- hexagonal Ta₂Mn₃Cu (P6₃/mmc, #194): DFT (r2SCAN) formation energy from the elements -0.03 eV per atom
- BeAl2O4 (Pnma): hybrid DFT (HSE06) formation energy from the elements -3.09 eV per atom; vs experiment: formation enthalpy -2300.8 kJ/mol (chrysoberyl, 298 K)
- tetragonal Co₂Be (I4/mmm, #139): DFT (r2SCAN) formation energy from the elements -0.11 eV per atom
- monoclinic Zr₆AlGe (P2₁/m, #11): DFT (r2SCAN) formation energy from the elements -0.34 eV per atom